- Co<sub>4</sub>Ga<sub>3</sub>Sn (space group R-3m, no. 166), Si<sub>Sn</sub>, 1 of 4 replaced: PBEsol+DMFT largest lasting moment of a d shell in the paramagnet 0.371 μB, largest instantaneous moment of a d shell 1.381 μB
- Rb<sub>2</sub>MgCl<sub>2</sub>I<sub>2</sub> (space group I4/mmm, no. 139): PBEsol hole mass (harmonic mean over directions) 1.004 m_e, shear modulus (Hill average) 8.10 GPa, Young's modulus (Hill average) 21.05 GPa, elastic constant C11 36.79 GPa, elastic constant C12 15.64 GPa
- Mg<sub>8</sub>Pt<sub>2</sub>Bi<sub>3</sub> (space group Cmmm, no. 65): LDA density of states within about 0.4 eV of the Fermi level 0.305 states/eV per atom
- ordered In<sub>0.25</sub>Al<sub>0.75</sub>P<sub>0.25</sub>As<sub>0.75</sub>(11-20) surface (space group P3m1, no. 156), 4.0-Å-thick slab: LDA ionization potential 5.7 eV
- Nb3In (space group P4/mmm), (110) surface, 9.6 Å film: HSE06 (remark: doubtful) density of states within about 0.2 eV of the Fermi level 0.730 states/eV per atom
- β-Ti3Au (space group Pm-3n), Pd substituting for Ti, 1 in 24: mBEEF (remark: doubtful: it includes the strain energy of another functional's geometry) substitution energy -0.4 eV
- Be2MgZnGe4N8 (space group Pm): HSE06 density 5.110 g/cm³, mean distance to the nearest neighbour 1.852 Å, lattice constant a 5.299 Å, lattice constant b 6.194 Å, lattice constant c 5.327 Å, β of the conventional cell 108.5 °
- CdHgZnS3 (space group P21): r²SCAN+D3(BJ) hole mass (harmonic mean over directions) 0.341 m_e
- YZrN<sub>2</sub> (space group R-3m, no. 166): HISS density of states within about 0.4 eV of the Fermi level 0.175 states/eV per atom
- La3Pt2Zn4 (space group C2/m), neutral Zn vacancy (next to 1 Pt and 2 Zn), 27-atom cell: r2SCAN density of states within about 0.4 eV of the Fermi level 0.703 states/eV per atom
- SrPb<sub>2</sub>Te<sub>3</sub> (space group P-3m1, no. 164): sX-LDA computed smallest direct gap 1.446 eV
- LaNiBi (space group P63/mmc), In substituting for Bi, 1 in 12: r2SCAN substitution energy 1.1 eV
- Cu<sub>2</sub>HgSiS<sub>4</sub> (space group Pmn2<sub>1</sub>, no. 31), In<sub>Hg</sub>, 1 of 4 replaced: PBEsol substitution energy 0.1 eV
- ordered Ge<sub>0.6</sub>Si<sub>0.4</sub> (space group I-4m2, no. 119), Al<sub>Si</sub> (site 1 of 2), 1 of 20 replaced: r2SCAN substitution energy 0.4 eV
- La<sub>3</sub>AuZn<sub>2</sub> (space group P4/mmm, no. 123): r2SCAN volume 27 Å³ per atom
- HfAg3S4 (space group P-43m): AM05 density of states within about 0.4 eV of the Fermi level 0.699 states/eV per atom
- Ba<sub>3</sub>Cu<sub>6</sub>SiGe<sub>2</sub> (space group C2/m, no. 12): r²SCAN+SOC density of states within about 0.4 eV of the Fermi level 0.388 states/eV per atom
- Li2Ba2ThS5 (space group C2/m), (100) surface, 12.0 Å film: HSE06 ionization potential 5.4 eV
- KNaPdS<sub>2</sub>(010) surface (space group Cmc2<sub>1</sub>, no. 36), 22.0-Å-thick slab: HISS computed smallest direct gap 2.241 eV
- GaO(100) surface (space group Immm, no. 71), 9.8-Å-thick slab: LDA (remark: doubtful: it includes the strain energy of another functional's geometry) surface energy 1.2 J/m²
- PdAu<sub>7</sub> (space group Fm-3m, no. 225), Pt<sub>Pd</sub>, 1 of 4 replaced: HSEsol density of states within about 0.4 eV of the Fermi level 0.210 states/eV per atom
- VCr(010) surface (space group Imma, no. 74), 8.1-Å-thick slab: r2SCAN density of states within about 0.2 eV of the Fermi level 0.993 states/eV per atom
- ordered Cs<sub>1.5</sub>Rb<sub>0.5</sub>KSb(11-20) surface (space group P3m1, no. 156), 15.4-Å-thick slab: LDA ionization potential 1.8 eV
- CoAuIn<sub>3</sub> (space group P3m1, no. 156), neutral V<sub>Co</sub>, pure-element reservoirs, 30-atom supercell: r2SCAN formation energy -0.3 eV